Crystal; Case; Theory; Remark; Result
perovskite SrHfO3 with 1 Zn for Hf and 2 Ta for Hf in 8 formula units; lowest arrangement found, stress-free, space group P-1, pseudocubic axes a ≤ b ≤ c; DFT (LDA); the same calculation in PBEsol on the r2SCAN+rVV10 structure missed its lab check; "electronic dielectric constant along a 4.58; electronic dielectric constant ε_∞ along b 4.56; high-frequency dielectric constant along c 4.58"
SiH3CH3 adsorbed on Si-terminated tetragonal MoSi2(112) precovered with 1.8 C6H6 per nm²; 1.65 nm² cell; optB88-vdW//rev-vdW-DF2; "the same calculation in rev-vdW-DF2 missed its lab check on clean surfaces; the clean surface's cell may differ in width"; shift in adsorption energy vs. the clean surface (positive if weaker) -0.15 eV
gaseous FeH2(CO); name: carbonyldihydridoiron; G0W0@ωB97X-D3(BJ)//ωB97X-D3(BJ); "not checked against measurements; a ground state's spin is unsure"; "E_B of occupied level 13 (numbered from the HOMO, degenerate levels grouped) 18.0 eV; E_B of occupied level 14 (numbered from the HOMO, degenerate levels grouped) 20.9 eV; E_B of occupied level 15 (numbered from the HOMO, degenerate levels grouped) 37.2 eV"
the reaction CH3C(CH3)CH3* → CH3C(CH2)CH3* + H* on Al-terminated NiAl(100); -; rev-vdW-DF2; not checked against measurements; reaction energy at infinite separation of the adsorbed species -0.43 eV
Ge DB with Ge_2O backbonding near the Al2O3/Ge(001) interface; 0.3 Å into the Ge from interface 2, the lower (001) face of Ge against Al2O3, total charge 0, reaction: Ge-H + HF → Ge-F + H2; r²SCAN + transition-state theory with a kT/h prefactor; "one path at one site in one model; the products have a lower arrangement; not checked against measurements"; "log10 k_−1 (k_−1 in s⁻¹, reverse step, ZPE-corrected) at 125 °C 5.6; log10 k_−1 (k_−1 in s⁻¹, reverse step, ZPE-corrected) at 400 °C 8.8"
O interstitial near the SiO2/4H-SiC(11-20) interface; 1.7 Å into the 4H-SiC from interface 2, bonded to 3 Si at charge +2, bonded to 1 C + 1 Si at charge -2, Fermi level at the VBM of 4H-SiC, against O2 molecules; DFT-HSE06; "one site in one model; includes a wider rearrangement of the stack; the defect moves or rebonds away from this site; not converged with the cell's size; not checked against measurements"; formation energy, charge state +2 -3.11 eV
monoclinic HfO2; S on the O site complexed with H in an interstitial position, O site with Hf coordination number 3 and average bond distance 2.08 Å, supercell moment 1 μB for charge +2, 0 μB for charge +1; DFT-r2SCAN; "it has rearranged away from the named sites; one charge is never the lowest (negative U); the host also self-traps holes; such barriers missed their lab check, and real ones can be far lower"; "ΔE_b for hole capture, q = +1 (classical, from potential energy curves along the configuration coordinate) 0.02 eV; Marcus barrier height for hole trapping at the defect with charge +1 0.04 eV"
amorphous In-Ga-Zn oxide (In:Ga:Zn = 1:3:6); "Zn atom (bonded to 4 O; 3.34 Å from the defect) at an O vacancy with one H 3.6 Å away (charge -1; as H on metal; the missing O was bonded to 4 Zn; the metals nearest to the vacant site are Zn at 1.6 Å, In at 1.6 Å, Zn at 1.9 Å, Zn at 3.3 Å and Zn at 3.5 Å)"; DFT-r2SCAN; "such values missed their lab check; a learned potential made the glass; metals trap two of the electrons, and in HSE06 such forms are almost never as stable as charge +1"; "C_Q(⁶⁷Zn) 28.3 MHz; quadrupolar asymmetry parameter η_Q 0.63"
amorphous oxide with a metal composition of In:Ga:Zn = 1:4:1; "O atom (of a hydroxyl; neighbours Ga at 1.94 Å (which has 4 O), Zn at 2.04 Å (4 O); H at 0.970 Å; 0.97 Å from the defect) at interstitial H (charge +1; as a hydroxyl; nearest metals Ga at 2.5 Å, Zn at 2.5 Å, In at 3.0 Å, Ga at 3.4 Å and In at 3.4 Å)"; r²SCAN with half a core hole; "such values missed their lab check; a learned potential made the glass"; "O K-edge absorption onset shift relative to the same atom without the defect 2.23 eV; O K-edge XAS centroid shift vs. the same atom in the defect-free structure 1.41 eV"
fluorinated (-111) surface of monoclinic ZrO2 with 18.0 fluorine atoms per square nanometer; recoil ejection of ZrF from the surface, E_kick = 17.5 eV away from the surface along its normal, on ZrF as a whole incl. bridging ligands, single run, 3 Zr-O, 3 Zr-F and 1 F-Zr anchoring bonds, Zr 2.30 Å below the topmost atom, 1.33 nm² cell, 0 K, fragment tracked as kicked atoms with attached ligands, dissociated ones removed; r²SCAN molecular dynamics; may be off, as the trajectory didn't conserve energy well; surface-normal kinetic energy of the escaping fragment at 365.72 fs 0.73 eV
4H-SiC; Cl on the C site complexed with O in an interstitial position, 4H, q = -1, C site (4 × Si at 1.89 Å); DFT-r2SCAN; such values missed their lab check; "mean C 1s BE shift vs. defect-free bulk in the initial-state approximation (2 atoms 2.9 Å from the defect centre, lower-valued of 2 groups at this distance) -0.84 eV; carbon 1s initial-state chemical shift in binding energy, referenced to the perfect lattice and averaged over the 2 atoms in the higher-valued of 2 distinct sets lying 2.9 Å from the centre of the defect -0.35 eV; ΔE_B(C 1s) w.r.t. perfect bulk (initial-state approx., 1 atom, 3.5 Å from defect center) -0.14 eV; mean initial-state C 1s binding energy shift of 2 atoms at 3.6 Å from the defect centre, relative to the pristine crystal -0.57 eV; ΔE_B(C 1s) w.r.t. perfect bulk (initial-state approx., 1 atom, 3.8 Å from defect center) -0.32 eV; ΔE_B(C 1s) w.r.t. perfect bulk (initial-state approx., 1 atom, 4.8 Å from defect center) -0.57 eV"
bare Ge(100), with buckled dimers (p(2×2)); band of the Mo-O stretch of O bonded to Ge and Mo (one mode per cell) at the reacting site after the step MoO2Cl2 → MoO2Cl* + Cl*, 1.3 nm² cell; DFT-PBEsol; the product may have lower forms; harmonic wavenumber 686 cm^-1
an O vacancy holding one H in amorphous In-W oxide (In:W = 5:1); Fermi level at the conduction band minimum, against ½O2 and ½H2; HISS; "a learned potential made the glass; not checked against measurements; single trapped electrons weren't searched, and may be lower in hybrids; some of its traps are shallow in r2SCAN, and may ionise in a larger cell"; standard deviation of the formation energy over sites, charge state -1 0.47 eV
wurtzite GaN with 8.33% of the anions replaced by P; no external stress, supercell composition Ga48P4N44; r²SCAN+rVV10; -; "cell volume per cation 23.81 Å³; lattice constant ratio (c/a) 1.629; internal parameter u averaged over the cell 0.3766"
amorphous In-Zn-O with In:Zn = 1:2; In atom (bonded to 6 O at 2.14 to 2.30 Å), quenched sample no. 3, free of defects; DFT-r2SCAN; "such values missed their lab check, which had only other elements; a learned potential made the glass"; "¹¹⁵In nuclear quadrupole coupling constant (C_Q) 214 MHz; quadrupolar asymmetry parameter η_Q 0.42"
Al,Ta co-doped antipolar orthorhombic Pbca Hf0.5Zr0.5O2 with 6.25% Al and 6.25% Ta on the cation sites; epitaxial constraint: polar phase (001), biaxial strain 0%, orientation of lowest energy for this phase, 1 SQS, Hf14Zr14Al2Ta2O64; r²SCAN+rVV10; -; "effective number of nearest neighbors of Ta 6.7; average bond length of Ta 2.046 Å; effective number of nearest neighbors of O 3.4; average bond length of O 2.119 Å"